Calculated properties

At the r2SCAN level, a Ga atom (bonded to 4 O; 3.47 Å from the defect) at an O vacancy holding one H (charge -1; as H on metal; the missing O was bonded to 2 In and 1 Ga; nearest metals Ga at 1.5 Å, In at 1.8 Å, In at 2.3 Å, Zn at 3.1 Å and Zn at 3.2 Å) in amorphous phase of InGaZnO4 (3 K/ps quench) (remark: such values missed their lab check; a learned potential made the glass; it may ionize in a larger cell; metals trap two of the electrons, and in HSE06 such forms are almost never as stable as charge +1) shows a quadrupole interaction constant C_Q of the ⁷¹Ga nucleus of 3.7 MHz and a η (EFG) of 0.76.